| Crystal | Space group | Case | Functional | Remark | Result |
|---|---|---|---|---|---|
| monoclinic HfO2 | - | nearest-neighbor Zr_Hf–Zr_Hf pair, charge -1, spin 1/2, about C1 symmetry, nucleus: Zr with 7 O at 2.09 to 2.30 Å, part of the defect and with the most spin | r²SCAN on HSE06 geometries | not checked against measurements | quadrupolar coupling constant of ⁹¹Zr -17.8 MHz |
| a-HfO2/a-In3GaZn2O8 stack | - | Ga atom (bonded to 4 O at 1.85 to 1.87 Å; 3.8 Å from the defect's centre; 3.6 Å into the amorphous In3GaZn2O8 from the interface) at an O vacancy with added 2 H (charge +2; 1.3 Å into the amorphous In3GaZn2O8 from the interface) in a stack | PBEsol ΔSCF on HSE06 geometries | atoms' shifts narrowly missed their lab check; one small model of the interface | defect-induced shift in the Ga 2p binding energy of the same atom 0.59 eV; initial-state part of the defect-induced Ga 2p BE shift (same atom, with vs. without the defect) 0.70 eV; core-hole screening contribution to the Ga 2p shift with respect to the same atom in the absence of the defect -0.11 eV |
| decomposition of surface-bound CH3CH2I to surface-bound C2H5 and I on Mo(110) with 2.9 coadsorbed (CH3)3CN per nm² | - | simulation cell of 1.75 nm² in the surface plane | harmonic transition-state theory on r²SCAN+rVV10//rev-vdW-DF2 | the same calculation in rev-vdW-DF2 missed its lab check on clean surfaces' barriers | log₁₀ of the forward rate constant kf (s⁻¹) at 200 °C 9.9; log₁₀ of the forward rate constant kf (s⁻¹) at 300 °C 10.3; log₁₀ of the forward rate constant kf (s⁻¹) at 400 °C 10.7; log10 kb (s⁻¹ per site, unit coverages) at 300 °C -9.2 |
| bare W(110) | - | C atom (bonded to O and Ru, and to 3 W of the surface; one of 2 alike) of intact adsorbed tricarbonyl(1,3-cyclohexadiene)ruthenium, coverage 0.88 per nm² | r²SCAN on r²SCAN+rVV10 geometries | partly dissociated, with a bond stretched by over 18% | net Bader charge of the carbon atom in the ground state -0.07 e; Q_Bader of C (final state, incl. core-hole charge) -0.63 e; change in adsorbate Bader electron population from the ground state to the core-hole state (overestimates electron transfer) 1.04; spread of initial-state C 1s binding-energy shifts over like sites (maximum minus minimum) 0.11 eV |
| hafnium zirconium oxide (HfZrO4) | P21 | Pd_Zr defect, ordered structure, atoms exchanged with the bulk elements | DFT-HSE06 | a hybrid suits this metal reservoir poorly; not checked against measurements | formation energy with the Fermi level at midgap 10.10 eV; favored charge state for the Fermi level at the gap center -2 e; formation energy (charge +2, Fermi level at VBM) 9.10 eV; formation energy (charge 0, Fermi level at VBM) 11.13 eV; formation energy (charge -1, Fermi level at VBM) 13.10 eV; formation energy (charge -2, Fermi level at VBM) 15.84 eV |
| clean Ru(0001) | - | Si atom (bonded to C and 3 Cl) of intact adsorbed SiMeCl3, θ = 0.99 nm⁻² | PBEsol ΔSCF on r²SCAN+rVV10 geometries | its lab check passed, but had no case like this; at best metastable, as a reacted form is lower | binding energy of the Si 2p3/2 photoemission line (zero at the Fermi level, calibrated using one measured line) 102.59 eV |
| cubic InP | F-43m | interstitial K diffusion, path: the lowest for long-range travel, charge +1 | DFT-r2SCAN | - | migration energy 1.30 eV |
| clean (-111) facet of m-ZrO2 | - | band of the symmetric Hf-O stretch of O bonded to Hf and two Zr (mixed with the skeletal bend at Zr bonded to seven O; one mode per cell) at the reacting site after the step HfCl3* → HfCl2* + Cl* (earlier: HfCl4 dissociates at its bond to Cl), lateral cell size 1.3 nm² | rev-vdW-DF2 | not checked against measurements; the product may have lower forms | infrared band strength per cell for out-of-plane polarisation 89 km/mol |
| hydroxylated wurtzite ZnO(0001) (5.6 bridging OH per nm²) with adsorbed Mo(CO)6 | - | 0.92 intact molecules per nm² | r²SCAN+rVV10 | the slab has an unscreened polarization field; a bond of the surface opens | deformation energy of the surface 3.21 eV; E_def(adsorbate) 2.67 eV; interaction energy between the distorted adsorbate and distorted surface -7.38 eV; adsorption energy contribution from nonlocal vdW correlation -0.59 eV |
| F-decorated Σ9 (114)[1-10] symmetric tilt grain boundary in fcc Cu | - | Cu-site substitution, solute areal density 3.69 nm⁻² | LAK + Landauer transport | the same calculation in r2SCAN missed its lab check on pure metals' clean boundaries; a lower structure may exist; the solute changed the boundary's structure; may not be converged | segregation-induced change in GB specific resistance 0.286 fΩ m²; specific resistance 0.408 fΩ m²; mean reflection coefficient for electrons 31.5 %; areal Landauer conductance 0.7736 ×10¹⁵ S/m² |
| layer of (100)-oriented o-Hf0.5Zr0.5O2 with an amorphous Al2O3 underlayer | - | interstitial O (charge +2; spin moment 2 μB; 0.6 Å into the amorphous Al2O3 from the interface; nearest its centre are O at 0.0 Å, O at 1.2 Å and O at 2.2 Å) in a stack | PBEsol on HSE06 geometries | atoms' shifts narrowly missed their lab check; one small model of the interface; the alloy is an ordered stand-in; a lower structure may be missing | defect-induced initial-state O 1s core-level shift for one atom 2.7 Å from the defect center 0.68 eV; defect-induced initial-state Al 2p core-level shift for one atom 2.8 Å from the defect center 1.00 eV; defect-induced initial-state O 1s core-level shift for one atom 2.8 Å from the defect center 0.51 eV; defect-induced initial-state Zr 3d core-level shift for one atom 2.9 Å from the defect center 0.40 eV; defect-induced initial-state Al 2p core-level shift for one atom 3.0 Å from the defect center 0.38 eV; defect-induced initial-state Hf 4f core-level shift for one atom 3.2 Å from the defect center 0.44 eV |
| zinc blende AlN with Si on 2.08% of the cation sites and C on 2.08% of the anion sites | - | stress-free, one quasi-random Al47SiCN47 cell | r²SCAN+rVV10 | - | effective coordination of C atoms 3.8; average bond length of C 1.879 Å |
| zinc-blende CdTe | - | nearest-neighbor V_Cd–V_Cd pair, lowest-energy structure taken separately for each charge | DFT-HSE06 | the pair may not be bound; not checked against measurements | ε(2-/3-) − Ev 1.37 eV; pressure derivative of the (-2/-3) level position above the valence-band maximum -74 meV/GPa; pressure coefficient of the depth of the (-2/-3) charge transition level below the conduction band edge 160 meV/GPa |
| SiH2Cl2 adsorbed on GaN(0001), with three F for every four top Ga atoms | - | coverage 0.95 per nm², reacted: split into SiH2Cl (on F and Ga) and Cl (on Ga), 1 Si-Cl bond opened | ωB97M-V//r²SCAN+rVV10 | not checked against measurements; the slab has an unscreened polarization field; other products may be lower | reactive adsorption energy from the gas (negative if exothermic) -2.00 eV |
| oxygen-vacancy–selenium complex near the interface of an amorphous SiO2 film on amorphous InGaZnO4 | - | 1.3 Å into the a-InGaZnO4 from interface 1 | DFT-HSE06 | one site in one model; shallow levels aren't counted; the passivant doesn't stay bonded at the defect; includes a wider rearrangement of the stack; a more oxidized form may be more stable | stable charge state q at EF = EV (amorphous InGaZnO4) 6 e; equilibrium defect charge in the n-type limit, EF = EC of amorphous InGaZnO4 0.00 e |
| indium gallium zinc oxide (InGaZnO4) | P2/m | nearest-neighbor Al_Ga–O_i pair, cation-ordered structure, total magnetic moment 0 μB for q = +2 and 1 μB for q = +1 | DFT-r2SCAN | one charge would lose its carrier to a band; this method missed its lab check | ε(2+/+) − Ev -0.62 eV; Ec − ε(2+/+) 2.41 eV |
| 4H-polytype SiC(0001) with every topmost Si atom bearing one OH | - | ordered monolayer of the silanetriol C12H25F3O3Si (O-H* + R-Si(OH)3 → O-Si(OH)2R* + H2O, R = 12,12,12-trifluorododecyl), molecules packed at 4.88 per nm², 2 to a cell | r²SCAN+rVV10 on rev-vdW-DF2 geometries | not checked against measurements; on the hexagonally stacked one of this polytype's two terraces; the silanes aren't cross-linked | per-molecule reaction energy ΔEr (from the uncoated surface and gaseous reactant, ΔEr < 0 favorable) -0.71 eV |
| bilayer of ZrSSe (S-Zr-Se from the bottom) sliding from AbC AcB to AbC BaC stacking | - | stacking notation starts at the bottom, capitals mark anions | rev-vdW-DF2 | not checked against measurements; sensitive to the choice of valence shells | binding energy between the layers in the AbC BaC stacking 18.40 meV/Å^2; sliding energy barrier from AbC BaC stacking 14.28 meV per unit cell; sliding barrier normalized by interface area, out of AbC BaC stacking 1.196 meV/Å^2; sliding energy barrier from AbC AcB stacking 10.55 meV per unit cell; τ_max for interlayer sliding out of AbC BaC stacking 264 MPa |
| Ti-site Bi in amorphous Ti35Al15N50 | - | unweighted average over sites | PBEsol on r²SCAN geometries | not checked against measurements; a learned potential made the glass; some hops don't start from their lowest state; only 1 site gave a value; sites were chosen for an easy hop of the host's atom | barrier to jump into a neighbouring Ti vacancy 0.09 eV |
| molybdenum silicide (MoSi2) | I4/mmm | brittle cleavage on a (001) plane containing an interstitial carbon layer, C11b structure, 2.44 C per nm² or 1 per 4 primitive cells of the plane, charge-neutral cell, cleaved between atomic planes 1.33 Å apart, Si-terminated on both sides | DFT-r2SCAN | not checked against measurements | change in unrelaxed cleavage energy per C atom with respect to the pristine crystal -2.93 eV; ideal cleavage strength (rigid separation) 30.4 GPa; relative change in maximum cleavage stress compared with the pristine crystal -14.0 % |
| Ge(100)-(2×1), with one SH and one H on each dimer, and every SH on the same side of the row | - | band of the Ge-S stretch of SH bonded to Ge (2 modes per cell) at the reacting site before the step S-H* + SiMe3(NMe2) → S-SiMe3* + HNMe2, 1.3 nm² cell | DFT-PBEsol | - | mean harmonic wavenumber weighted by IR intensity 363 1/cm |
| diamond cubic Si | Fd-3m | Pt on Si's site next to interstitial Li, in its lowest form at each charge | DFT-HSE06 | the spin is unsure | ε(0/-) − Ev 0.92 eV; pressure derivative of the (0/-1) level position above the valence-band maximum 3 meV/GPa; pressure coefficient of the depth of the (0/-1) charge transition level below the conduction band edge -21 meV/GPa |
| tantalum arsenide (TaAs) | I41md | freestanding (001) thin film (t = 2.93 nm), 20 atomic planes, top and bottom surfaces differ, upper one terminated by Ta | DFT-r2SCAN | magnetic here, unlike the bulk, perhaps spuriously | optimized spacing between layers 1 and 2, counted from the top surface 0.743 Å; optimized spacing between layers 2 and 3, counted from the top surface 1.998 Å; optimized spacing between layers 3 and 4, counted from the top surface 0.977 Å |
| amorphous In-Ga-Zn oxide (In:Ga:Zn = 1:1:4) | - | In atom (neighbours O at 2.03, 2.15, 2.19 and 2.26 Å; H at 1.78 Å; nearest metal Zn at 3.00 Å; 1.78 Å from the defect) at an O vacancy with one H 2.5 Å away (charge 0; as H on metal; the missing O was bonded to 1 In, 1 Ga and 2 Zn; the metals nearest to the vacant site are Ga at 1.8 Å, Zn at 2.1 Å, In at 2.4 Å, Zn at 2.5 Å and Ga at 3.3 Å) | HSE06 on r²SCAN geometries | a learned potential made the glass; this form is never the stable one in HSE06 | site-projected s spin magnetisation (PAW sphere) -0.002 electrons; p-orbital spin population in the atom's PAW sphere 0.002 electrons; d component of the site-projected spin magnetisation (PAW sphere) 0.003 electrons |